Computed values

transition-state theory on HSE06-D3(BJ)//r2SCAN+rVV10 (no better than guessing on published processes) predicts that the initial uptake of B2H6 with no inhibitor on bare Si(100), with buckled dimers (p(2×2)) versus amorphous Al2O3 with 7.2 OH per nm² (precursor at 10 Pa) (remark: r2SCAN+rVV10 missed its lab check on sticking probabilities; first steps on ideal surfaces, not a film's selectivity; one patch of a glass that a learned potential made; the limits are for a further step that takes 1 s or no time; the slab has a lower form; this approach missed its lab check on selectivity; uptake on Al2O3 may be too high; uptake on bare Si may be too low) has a log10 relative uptake rate (bare Si vs. Al2O3, 400 °C, lower limit) of 1.0, a log10 relative uptake rate (bare Si vs. Al2O3, 500 °C, lower limit) of -0.8, a log10 relative uptake rate (bare Si vs. Al2O3, 600 °C, lower limit) of -2.1, an upper limit of the log10 uptake rate ratio, bare Si vs. Al2O3, at 400 °C of 5.0, an upper limit of the log10 uptake rate ratio, bare Si vs. Al2O3, at 500 °C of 4.4 and an upper limit of the log10 uptake rate ratio, bare Si vs. Al2O3, at 600 °C of 3.8.
ωB97M-V//r2SCAN+rVV10 predicts that the reaction O-WF5* + BEt3 → O-WEtF4* + BEt2F (ligand swap with a co-reactant; following O-H* + WF6 → O-WF5* + HF; the grafted W is bonded to one O of the surface) on SiO2(101) surface (α-cristobalite) bearing 4.9 OH/nm² as single silanols (in-plane supercell area 1.63 nm²) (remark: not checked against measurements) has an E_ads of the unreacted molecule (negative = bound) of -0.61 eV, an energy of reaction between isolated reactants and isolated products of -0.05 eV, an energy of the separated products relative to the separated reactants, at the best site found of -0.13 eV, a pre-desorption reaction energy, from separated reactants to adsorbed products of -0.46 eV and a desorption energy of the gaseous product of 0.41 eV.
LAK on r2SCAN geometries gives an O atom (bonded to 1 In, 1 Ga and 1 Zn at 1.84 to 2.10 Å) in a-InGaZnO4 model prepared by cooling at 3 K/ps (defect-free quenched configuration #1) (remark: such values missed their lab check; a learned potential made the glass; the sign means little, as η is near 1) a ¹⁷O quadrupolar coupling constant C_Q of -3.59 MHz.
DD-r2SCAN predicts that a nearest-neighbor P_N–V_N pair in wurtzite GaN (lowest-energy configuration for each charge state) (remark: not checked against measurements) has a charge-state transition level (1-/0) referenced to the VBM of 3.17 eV, a pressure coefficient of the (0/-1) charge transition level with respect to the valence band edge of 5 meV/GPa and a pressure derivative of the (0/-1) level depth below the conduction-band minimum of 33 meV/GPa.
RPBE gives Si diffusion along the Σ9 (221)[1-10] symmetric tilt grain boundary in fcc Cu (remark: the same calculation in r2SCAN missed its lab check) a Si_Cu–V_Cu pair migration barrier along [1-10] of 0.51 eV, a Si_Cu–V_Cu pair migration barrier along [11-4] of 0.80 eV, an energy barrier for Si interstitial or interstitialcy migration along [1-10] of 0.47 eV and an energy barrier for Si interstitial or interstitialcy migration along [11-4] of 0.67 eV.
scalar-relativistic LDA gives the N–Cr pair (neutral atoms, isolated) (state: lowest found, energy reference: free atoms) (remark: not checked against measurements) an interaction energy ΔE_int at 0.1 Å of 12027.2 eV, an interaction energy ΔE_int at 0.125 Å of 8395.4 eV, an interaction energy ΔE_int at 0.15 Å of 6132.9 eV, an interaction energy ΔE_int at 0.2 Å of 3532.1 eV, an interaction energy ΔE_int at 0.25 Å of 2184.0 eV and an interaction energy ΔE_int at 0.3 Å of 1435.1 eV.
r2SCAN + SOC + Boltzmann transport with a constant relaxation time predicts that ThCr2Si2-type BaRu2As2 (space group I4/mmm) (r2SCAN structure) (remark: the same calculation in r2SCAN missed its lab check on Hall coefficients for a constant mean free path) has an ordinary RH at 295 K (H ∥ a, low-field limit, negative if electron-like) of 5.63 ×10⁻¹⁰ m³/C, a low-field ordinary Hall coeff. (295 K, B ∥ c, n-type negative) of -8.86 ×10⁻¹⁰ m³/C and a direction-averaged ordinary low-field Hall coefficient RH at 295 K (negative for electrons) of 0.797 ×10⁻¹⁰ m³/C.
transition-state theory on RPBE//r2SCAN+rVV10 gives the reaction Bi (adatom) + Ge (top layer) → Bi (top layer) + Ge (adatom) (an adatom's exchange into the top layer) on clean Ge(001) 2×1 (in-plane supercell area 2.56 nm²) (remark: not checked against measurements) a log10 of the rate constant in s⁻¹ at 300 °C of 6.4, a log10 of the rate constant in s⁻¹ at 400 °C of 7.4 and a log10 of the rate constant in s⁻¹ at 500 °C of 8.1.